{"compound": "Janus SnSSe", "space_group": "P3m1", "method": "rSCAN", "remark": "doubtful: it includes the strain energy of another functional's geometry", "ΔHf [eV/atom]": -0.44}